Computed values

- 4H-SiC, (Ti_Si–Be_Si) defect complex, at the h site of Si and the k site of Si, spin moment 1 μB in charge state -1 and 0 μB in charge state -2: HISS (remark: the carrier changes its orbital on the way; from an extrapolated curve; such barriers missed their lab check, and real ones can be far lower) classical barrier to hole trapping by the defect in charge state -2, from configuration-coordinate curves 0.23 eV
- β-Ga2O3 in C2/m, S on O's site next to a vacancy of Ga, on the Ga site with 4 O neighbours at a mean 1.84 Å and the O site with 3 Ga neighbours at a mean 1.87 Å, net spin 1 μB at charge +2 and 0 μB at charge +1, in a metastable form at charge +1: HISS (remark: it has rearranged away from the named sites; one charge is never the lowest (negative U); the same atoms are lower as another defect; such barriers missed their lab check, and real ones can be far lower) classical electron capture barrier at charge +2 from the configuration coordinate diagram 0.00 eV, activation barrier for capture of an electron at charge +2, Marcus model 0.00 eV
- rutile TiO2 in P42/mnm, W on Ti's site, net spin 0 μB at charge +2 and 1 μB at charge +1: HISS (remark: depends on the cell's size; from an extrapolated curve; such barriers missed their lab check, and real ones can be far lower) classical electron capture barrier at charge +2 from the configuration coordinate diagram 0.03 eV, activation barrier for capture of an electron at charge +2, Marcus model 0.03 eV
- monoclinic ZrO2 in P21/c, Ir on Zr's site, net spin 3 μB at charge +2 and 2 μB at charge +1: DD-r2SCAN (remark: the spin is unsure; the carrier changes its orbital on the way; the host also self-traps holes; such barriers missed their lab check, and real ones can be far lower) classical barrier to hole trapping by the defect in charge state +1, from configuration-coordinate curves 0.12 eV, Marcus barrier for hole capture in charge state +1 0.09 eV
- beta-Si3N4 in P63/m, C on Si's site next to C on Si's site, net spin 0 μB at charge 0 and 1 μB at charge -1, in a metastable form at charge -1: HISS (remark: one charge is never the lowest (negative U); the pair isn't bound at some charges; such barriers missed their lab check, and real ones can be far lower) classical electron capture barrier at charge 0 from the configuration coordinate diagram 1.34 eV, activation barrier for capture of an electron at charge 0, Marcus model 0.47 eV, classical barrier to hole trapping by the defect in charge state -1, from configuration-coordinate curves 1.69 eV
- theta-Al2O3 in C2/m, vacancy of Al, on the Al site with 4 O neighbours at a mean 1.77 Å, net spin 3 μB at charge 0 and 2 μB at charge -1: DD-r2SCAN (remark: the spin is unsure; from an extrapolated curve; such barriers missed their lab check, and real ones can be far lower) classical barrier to hole trapping by the defect in charge state -1, from configuration-coordinate curves 0.14 eV
- wurtzite GaN in P63mc, (Mn_Ga–Ca_Ga) defect complex, total magnetic moment 4 μB for q = -1 and 5 μB for q = -2: DD-r2SCAN (remark: the pair isn't bound at some charges; from an extrapolated curve; such barriers missed their lab check, and real ones can be far lower) classical barrier to hole trapping by the defect in charge state -2, from configuration-coordinate curves 2.03 eV
- ferroelectric orthorhombic HfO2, In_Hf, total magnetic moment 1 μB for q = 0 and 0 μB for q = -1: HSE06 (remark: the same atoms are lower as another defect; such barriers missed their lab check, and real ones can be far lower) classical electron capture barrier at charge 0 from the configuration coordinate diagram 1.91 eV
- InGaZnO4 in P2/m, (Zn_Ga–N_O) defect complex, cation-ordered structure, O site coordinated by 2 Ga + 2 Zn, average distance 1.99 Å, total magnetic moment 2 μB for q = 0 and 1 μB for q = -1, metastable configuration for q = -1: r²SCAN (remark: one charge is never the lowest (negative U); the pair isn't bound at some charges; from an extrapolated curve; such barriers missed their lab check, and real ones can be far lower) classical barrier to hole trapping by the defect in charge state -1, from configuration-coordinate curves 0.01 eV
- α-quartz SiO2 in P3221, Ge on Si's site next to interstitial Na, net spin 0 μB at charge +1 and 1 μB at charge 0, in a metastable form at charge 0: HSE06 (remark: one charge is never the lowest (negative U); the carrier changes its orbital on the way; from an extrapolated curve; such barriers missed their lab check, and real ones can be far lower) classical electron capture barrier at charge +1 from the configuration coordinate diagram 0.06 eV, activation barrier for capture of an electron at charge +1, Marcus model 0.06 eV, Marcus barrier for hole capture in charge state 0 1.26 eV